crystal & symmetry & system & functional & remark & energy relative to the Fmm2 ordering [meV per atom] \\
\hline
In$_{2}$Al$_{2}$As$_{3}$P & Pmm2, #25 & - & r2SCAN+rVV10 & doubtful: it includes the strain energy of another functional's geometry & 0.204 \\
Na$_{3}$PS$_{2}$Se$_{2}$ & Cc, #9 & ordered, space group P1 & RPBE & doubtful: it includes the strain energy of another functional's geometry & 1.861 \\
Tl$_{2}$Ga$_{2}$SeTe$_{3}$ & Pma2, #28 & - & WC & doubtful: it includes the strain energy of another functional's geometry & 0.254 \\